α-cristobalite SiO2(101) slab bearing 4.9 single silanols (≡Si-OH) per square nanometer of surface, band of the torsion of OH bonded to Si (one mode per cell) at the reacting site after the step O-H* + HfCp(NMe2)3 → O-Hf(NMe2)3* + CpH, 1.6 nm² surface cell
functional: rev-vdW-DF2
remark: such values missed their lab check in r2SCAN+rVV10; the product may have lower forms
harmonic frequency: 1008 cm^-1